Computed values

[HSE06] SmEr3S6 (space group P21/m) (remark: 4f levels left out): theoretical E_gap = 1.83 eV
[HSE06] SrCdTl2 (space group Fm-3m, No. 225): theoretical E_gap = 0.00 eV